Simulation summary

Calculations on a free-standing ($\bar{1}$11) slab of monoclinic (P21/c) Hf$_{0.5}$Zr$_{0.5}$O$_2$ with 8 cation layers (Hf planes alternating with Zr planes, H$_2$O coverage: 4 per 44 Å² cell on each face) with r2SCAN+rVV10 (remark: this method missed its lab check) yield a surface energy (mean of both faces, relative to the crystal and free H2O at 0 K) of -0.4 J/m² and an energy change from the bare film (per H2O taken up, negative if favorable) of -1.253 eV.
With r2SCAN + Boltzmann transport with electron-phonon scattering, we obtain for ScPt$_2$Si (space group Cmcm) (setting with a shortest and b longest) (remark: this method missed its lab check) a phonon-limited resistivity at 295 K (along a) of 19.3 μΩ cm, a phonon-limited resistivity at 295 K (along b) of 32.6 μΩ cm, a phonon-limited resistivity at 295 K (along c) of 52.2 μΩ cm, a phonon-limited resistivity at 295 K (from the conductivity's mean over directions) of 29.5 μΩ cm and an electron mean free path at 295 K, as ρλ over the phonon-limited resistivity of 7.91 nm.
With HSE06+rVV10 on r2SCAN+rVV10 geometries, we obtain for one In atom on a free-standing 1H-WSe$_2$ monolayer with an Se tetravacancy, two adjacent sites vacant in both the top and bottom faces (remark: the same calculation in r2SCAN+rVV10 missed its lab check) a binding energy (at its deepest site, against the free atom, positive if bound) of 2.77 eV and an energy relative to an adatom on the pristine sheet (at its deepest site) of -1.89 eV.
With r2SCAN+rVV10, we obtain for the etch step (*N)2(*NCl)GaCl → the surface without it + GaCl(g) (GaCl leaving; once the site has reacted with 1 Cl2) on bare GaN(10-10) (0.99 nm² cell) (remark: it's only for a move to another site; the saddle may be that of another motion) a Ga-N distance at the transition state (a bond that the reaction breaks, shortest of 3) of 2.62 Å and a Ga-N distance at the transition state (a bond that the reaction breaks, longest of 3) of 5.00 Å.
Calculations on the nearest metal to an H on metal at an O vacancy holding one H (charge +1) in amorphous In-Zn-O with In:Zn = 1:5 with DFT-r2SCAN (remark: such values missed their lab check; a learned potential made the glass; some sites include a lasting rearrangement of the glass) yield a size of the quadrupole coupling C_Q of ⁶⁷Zn (mean over 5 sites where that is Zn) of 15.2 MHz, a size of the quadrupole coupling C_Q of ⁶⁷Zn (lowest of 5 sites where that is Zn) of 10.6 MHz, a size of the quadrupole coupling C_Q of ⁶⁷Zn (highest of 5 sites where that is Zn) of 18.7 MHz and a scatter (1σ) of the size of the quadrupole coupling C_Q of ⁶⁷Zn (over 5 sites where that is Zn) of 3.2 MHz.
With r2SCAN+rVV10, we obtain for a shorted capacitor of polar (Pca21) Hf0.5Zr0.5O2 (001) between Mo(110) electrodes (8 cation planes thick, ordered alloy, bcc Mo strained to fit the film, abrupt single-domain model, polarization counted from cubic fluorite, polarized from bottom to top, with one O vacancy between cation planes 6 and 7 from the bottom, on a site that is fourfold in the bulk, one per 79 Å², neutral cell, planes counted from the interface that the polarization points away from) (remark: not checked against measurements) a mean cation Bader charge in cation plane 7 of 2.54 e and a mean cation Bader charge in cation plane 8 of 2.28 e.
Calculations on a surface N atom (bonded to 2 H and Si, and to Hf of the adsorbate; level with the adsorbate-free surface's top heavy atom) beside intact adsorbed HfI4 on a-Si$_3$N$_4$ with 4.3 NH$_2$ sites and 4.3 NH sites per nm² of surface (θ = 0.86 nm⁻²) with r2SCAN on r2SCAN+rVV10 geometries (remark: one small patch, and a learned potential made the glass; the surface is metastable, as it has a lower form; at best metastable, as a reacted form is lower) yield a Bader charge of N (ground state) of -1.64 e and a Bader charge of N (with the core hole, counting its charge) of -1.47 e.
Calculations on Mg on Zn's site next to a vacancy of O in InGaZnO4 (space group P2/m) (with its cations ordered, on the O site with 3 In + 1 Zn neighbours at a mean 2.12 Å, net spin 0 μB at charge +2 and 1 μB at charge +1) with DFT-r2SCAN (remark: one charge is never the lowest (negative U); the pair isn't bound at some charges; from an extrapolated curve; such barriers missed their lab check, and real ones can be far lower) yield a classical capture barrier from the configuration-coordinate curves (electron capture at charge +2) of 0.13 eV, a Marcus capture barrier (electron capture at charge +2) of 0.14 eV and a Marcus capture barrier (hole capture at charge +1) of 0.16 eV.
With DFT-r2SCAN, we obtain for an O atom (bonded to 3 In at 2.13 to 2.28 Å) in amorphous 2:1:1 indium-gallium-zinc oxide (pristine, quenched model 7) (remark: such values missed their lab check; a learned potential made the glass) a quadrupole coupling C_Q of ¹⁷O of 4.71 MHz and a field-gradient asymmetry η of 0.44.
With r2SCAN-D4/SMD//B3LYP-D4, we obtain for the cleavage of the Si–Ge bond by aqueous HF$_2$⁻ in the Si(SiH$_3$)$_2$(OH)-GeH$_3$ cluster model of SiGe (explicit solvation by 3 further H2O, 1 mol dm⁻³ etchant, by an associative mechanism) (remark: this method missed its lab check; no saddle was found, so a constrained structure stands in for it) a Gibbs energy of the second transition state relative to the separated reactants (Si-Ge breaks, 25 °C) of 58.6 kJ/mol.
Calculations on a 3-layer stack of GaS in AbbA CaaC AbbA stacking (registry given bottom first, anions in caps) with rev-vdW-DF2 (remark: not checked against measurements) yield a valence band maximum relative to the vacuum above of -6.002 eV and a conduction band minimum relative to the vacuum above of -4.150 eV.
Calculations on CH$_2$NH$_2$* → CHNH$_2$* + H* on Co/Si-terminated CoSi(100) with rev-vdW-DF2 (remark: not checked against measurements) yield a reaction energy (each species adsorbed separately) of 0.27 eV.
With PBE0-D3(BJ)//ωB97X-D3(BJ), we obtain for the gas-phase abstraction Ir(acac)(CO)2 + Cl → Ir(CH3C(O)CHC(CH2)O)(CO)2 + HCl (acac: acetylacetonate) (remark: the same calculation in ωB97M-V missed its lab check on transition metals' reaction enthalpies) a reaction enthalpy at 298 K of -44.2 kJ/mol.
With DFT-r2SCAN, we obtain for Ru on Al's site in α-Al2O3 (space group R-3c) (charge -1) a Bader charge of O (mean over 6 atoms 2.1 Å from the defect's centre) of -1.55 e, a Bader charge of Al (one atom 2.6 Å from the defect's centre) of 2.51 e, a Bader charge of Al (mean over 3 atoms 2.8 Å from the defect's centre) of 2.51 e, a Bader charge of O (mean over 3 atoms 3.3 Å from the defect's centre) of -1.67 e, a Bader charge of Al (mean over 3 atoms 3.3 Å from the defect's centre) of 2.51 e and a Bader charge of Al (mean over 2 atoms 3.6 Å from the defect's centre) of 2.51 e.
Calculations on the aqueous cleavage of the Si-O bond of Si-OH at a corner of the cage Si4O6, whose other corners bear H (a cluster model of SiO2) by HF2⁻ (explicit solvation by 3 further H2O, 1 mol dm⁻³ etchant, by an associative mechanism) with PBE0-D3(BJ)/SMD//B3LYP-D4 (remark: this method missed its lab check) yield a Gibbs energy of the reactant complex relative to the separated reactants (25 °C) of 13.3 kJ/mol, a Gibbs energy of the first transition state relative to the separated reactants (Si-F forms and H transfer, 25 °C) of 39.5 kJ/mol, a Gibbs energy of the first intermediate relative to the separated reactants (adduct, 25 °C) of 8.3 kJ/mol, a Gibbs energy of the second transition state relative to the separated reactants (Si-O forms and H transfer, 25 °C) of 29.5 kJ/mol, a Gibbs energy of the second intermediate relative to the separated reactants (adduct, 25 °C) of 13.5 kJ/mol and a Gibbs energy of the third transition state relative to the separated reactants (Si-O breaks and H transfer, 25 °C) of 29.7 kJ/mol.
Calculations on HI adsorbed on Al/Co-terminated CoAl(110) with rev-vdW-DF2 yield a shortest bond from adsorbate I to surface Co of 2.55 Å and a I-H bond length within the adsorbate of 1.67 Å.
Calculations on C at the Σ5 symmetric tilt grain boundary with [001] tilt axis and (310) GB plane in bcc W (Γ = 1/0.79 atoms/nm²) with DFT-PBEsol (remark: the same calculation in r2SCAN missed its lab check) yield a segregation energy from an interstitial site in bulk W (negative if bound) (most stable site) of -2.89 eV.
With optB88-vdW//rev-vdW-DF2, we obtain for the reaction Ir(acac)3* → Ir(acac)2* + acac* on Si-terminated IrSi(011) (axes b < a < c) (acac: acetylacetonate) (remark: this method puts whole depositions too far uphill) a reaction energy (each species adsorbed separately) of -3.14 eV.
Calculations on the reaction [C6H6N]* + HfCl4 → Cl* + [C6H6N]HfCl3 at a full inhibitor layer of aniline (bound by aniline → C6H6N* + ½ H2; 4.3 per nm²), less one molecule per cell, on bare NiAl(110) surface (slab cell with a surface area of 0.92 nm²) with r2SCAN+rVV10 (remark: not checked against measurements) yield a reaction energy (from the separated reactants to the adsorbed products) of -0.78 eV and a reaction energy (from the separated reactants to the separated products) of 0.30 eV.
Calculations on a surface Ru atom (bonded to H, 6 Al and 4 Ru; 0.1 Å above the adsorbate-free surface's top heavy atom) beside intact adsorbed SiMe4 on bare RuAl(110) (coverage 1.00 per nm²) with r2SCAN on r2SCAN+rVV10 geometries yield a Bader charge of Ru (ground state) of -1.71 e and a Bader charge of Ru (with the core hole, counting its charge) of -1.53 e.
With HSE06 on r2SCAN geometries, we obtain for an O atom (bonded to 3 Ga; 2.67 Å from the defect) at an O vacancy holding two H (charge +2; as one H on metal and a hydroxyl; the missing O was bonded to 3 Ga; nearest metals Ga at 1.8 Å, Ga at 1.8 Å, Ga at 2.6 Å, Ga at 3.1 Å and Ga at 3.5 Å) in amorphous Ga2O3 (remark: such values missed their lab check; a learned potential made the glass) a quadrupole coupling C_Q of ¹⁷O of 6.42 MHz.
Calculations on CH4 adsorbed on Si-terminated hexagonal MoSi2(10-11) with r2SCAN+rVV10//rev-vdW-DF2 (remark: the same calculation in rev-vdW-DF2 missed its lab check) yield an adsorption energy (negative if bound) of -0.16 eV.
Calculations on O vacancy with 2 added H atoms near the amorphous Al$_2$O$_3$/amorphous InGa$_3$Zn$_2$O$_8$ interface (at a depth of 4.9 Å in amorphous InGa$_3$Zn$_2$O$_8$ from interface 1) with DFT-HSE06 (remark: one site in one model; the glass itself may hold the carrier; the passivant doesn't stay bonded at the defect; includes a wider rearrangement of the stack; an unsure charge correction; this method missed its lab check) yield a transition level above valence band of amorphous InGa3Zn2O8 (+3/+2) of 2.82 eV.
Calculations on the etch step H2O2(g) → H2O (near the surface, with no covalent bond to it) + O (on the site's own Si and its neighbour Si), with the surface's Si-Si parted (the first reaction of H2O2 near the Si-O back bond of (*O)(*Si)(*SiH)SiH; O inserted in one of its back bonds) on Si(100)-(2×1), with one H on each dimer atom (1.18 nm² cell) with r2SCAN+rVV10 yield a zero-point correction to the activation barrier (from the adsorbed state) of -0.06 eV, a zero-point correction to the transition-state energy (relative to the separated reactants) of -0.01 eV, a zero-point correction to the adsorption energy before reaction of 0.05 eV and a zero-point correction to the reaction energy (from the separated reactants to the product) of 0.04 eV.
With DFT-HSE06, we obtain for a C interstitial defect in germanium-I (net charge: +1, unpaired electrons: 1) (remark: rough, as its electronic state depends on the k-points) a distance from C to Ge (the nearest Ge) of 1.86 Å, a stretching force constant between C and Ge (the nearest Ge) of 18.4 eV/Å², a distance from C to Ge (the 2nd to 3rd nearest Ge) of 1.96 Å and a stretching force constant between C and Ge (the 2nd to 3rd nearest Ge) of 10.8 eV/Å².
Calculations on a N3≡Ga• dangling bond near the SiO$_2$/Al$_{0.25}$Ga$_{0.75}$N polar-face interfaces (0.6 Å into the Al0.25Ga0.75N from interface 1, the metal face, (0001), of Al0.25Ga0.75N against SiO2, total charge 0, reaction: Ga• + H2 → Ga-H + H) with DFT-r2SCAN (remark: one path at one site in one model; the H2 is bound to the site; the released atom ends up bonded, not free; not checked against measurements) yield a forward barrier of 1.24 eV, a reverse barrier of 1.06 eV and a reaction energy (final less initial state) of 0.18 eV.
Calculations on gaseous GeCl3(NHtBu)⁻ (doublet, anion of: (tert-butylamino)trichlorogermane) with ωB97X-D3(BJ) yield a highest Hirshfeld spin population on one Cl atom of 0.21 and a Hirshfeld spin population on the tert-butylamido ligand of 0.05.
Calculations on an isolated slab with 6 metal-atom layers built from bulk ferroelectric Pca21 HfO$_2$ in the (011) orientation (polar axis along c, clean surfaces) with LDA on r2SCAN+rVV10 geometries (remark: not checked against measurements; includes the effect of the field from its faces' net charge; it may have no barrier to the lower form; only metastable) yield an excess energy per surface area (mean of both faces, relative to the crystal) of 2.090 J/m² and an energy relative to the bulk monoclinic (P21/c) phase of 856.2 meV per cation.
Calculations on gaseous PH2(OEt) (name: ethoxyphosphine) with binary-encounter-Bethe (BEB) theory on Hartree-Fock orbitals with an ωB97M-V threshold (remark: not checked against measurements) yield a peak total electron-impact ionization cross section of 10.6 Å² and an electron energy at the peak of the ionization cross section of 76 eV.
With DFT-PBEsol, we obtain for a 5-atom Cu cluster on α-cristobalite SiO2(101) with 4.9 NH2 per nm² (unreacted with the surface) (remark: the same calculation in r2SCAN+rVV10 missed its lab check; may include a change of the surface itself; the surface is metastable, as it has a lower form; the flat form isn't level) an energy of the heaped or upright form less the flat-lying form of -0.54 eV.
With B2GP-PLYP-D3(BJ)//ωB97X-D3(BJ), we obtain for the gas-phase ion-pair formation e⁻ + HMe-amd → Me-amd⁺ (rearranged) + H⁻ + e⁻ (parent molecule: N,N'-dimethylacetamidine) (remark: not checked against measurements) a thermochemical threshold energy at 0 K of 11.64 eV.
Calculations on Ca$_2$Pd$_2$Ag (space group Immm) (relaxed using the r2SCAN functional, a the shortest axis and c the longest) with DFT-r2SCAN yield a ballistic conductance per area (across the (111) plane) of 0.456 ×10¹⁵ S/m².